Computed values

## Ca2HfO6Zr (P4/mmm, #123)
r2SCAN results
volume: 14 A^3/atom

## Ba2O6SnTi (P4/mmm, #123), +0.8% (001) biaxial strain
optB88-vdW results
volume: 14 A^3/atom

## ordered Sc0.5In0.5N (R-3m, #166)
optB88-vdW results
volume: 12 A^3/atom

## CrScSi3 (Cmmm, #65)
PBE results
volume: 16 A^3/atom

## Ni3Pd (Fm-3m)
r2SCAN results
volume: 12 A^3/atom

## Ca2Cl7Rb3 (I4/mmm, #139)
revPBE+D3(BJ) results
volume: 33 A^3/atom

## LaO7ScSi2 (C2, #5), -3% (001) biaxial strain
PBE results
volume: 13 A^3/atom

## ordered In0.2Sc0.8N (R-3m, #166)
PET-OMAD-S (machine-learned potential) results
volume: 11 A^3/atom